Ge2SnTe4(110) slab in C2/m, film 7.7 angstroms in thickness | DFT (r2SCAN) | mean distance to the nearest neighbour 2.705 Å | distance between the film's outermost nuclei 7.102 Å | shortest distance between two atoms 2.616 Å
Zr3Ta2C5(100) slab in C2/m, film 4.7 angstroms in thickness | DFT (r2SCAN) | mean distance to the nearest neighbour 2.067 Å | distance between the film's outermost nuclei 3.609 Å | shortest distance between two atoms 1.994 Å
CaIrP(001) slab in P213, film 12.3 angstroms in thickness | DFT (r2SCAN) | mean distance to the nearest neighbour 2.476 Å | distance between the film's outermost nuclei 11.38 Å | shortest distance between two atoms 2.206 Å
YScPd2, film, in (110) orientation,, thickness ~7 Å, Pt replacing the outermost Pd atoms | DFT-PBEsol | mean distance to the nearest neighbour 2.782 Å | height between the outermost atoms 4.997 Å | distance from a replaced site to the nearest atom of the rest of the film 2.655 Å
Ti3Mo2Zn(101) slab in P4/mmm, film 12.0 angstroms in thickness | DFT (r2SCAN) | mean distance to the nearest neighbour 2.603 Å | distance between the film's outermost nuclei 10.57 Å | shortest distance between two atoms 2.454 Å
BaMgBiF(100) slab in P4/nmm, film 7.0 angstroms in thickness | hybrid DFT (HSE06) | mean distance to the nearest neighbour 2.698 Å | distance between the film's outermost nuclei 5.108 Å | shortest distance between two atoms 2.498 Å
Ag5F3Br2(100) slab in C2/m, film 15.4 angstroms in thickness | DFT-PBEsol | mean distance to the nearest neighbour 2.465 Å | distance between the film's outermost nuclei 13.80 Å | shortest distance between two atoms 2.254 Å
aluminium (Al) in R-3m, (0001) facet, film 14.0 angstroms in thickness | DFT (r2SCAN) | mean distance to the nearest neighbour 2.820 Å | distance between the film's outermost nuclei 11.67 Å | shortest distance between two atoms 2.820 Å
α-cristobalite beryllium difluoride(001) slab in P41212, film 8.3 angstroms in thickness | hybrid DFT (HSE06) | mean distance to the nearest neighbour 1.497 Å | distance between the film's outermost nuclei 7.321 Å | shortest distance between two atoms 1.400 Å
YScIn2N4(010) slab in P21/m, film 6.6 angstroms in thickness | hybrid DFT (HSE06) | mean distance to the nearest neighbour 2.128 Å | distance between the film's outermost nuclei 5.255 Å | shortest distance between two atoms 2.026 Å
PtNi2Si3(11-20) slab in R3m, film 5.6 angstroms in thickness | DFT (r2SCAN) | mean distance to the nearest neighbour 2.278 Å | shortest distance between two atoms 2.154 Å
C in P6/mmm, sheet, 1 layer | r²SCAN+rVV10 | mean distance to the nearest neighbour 1.419 Å | height between the outermost atoms 0.000 Å | lattice constant a 2.457 Å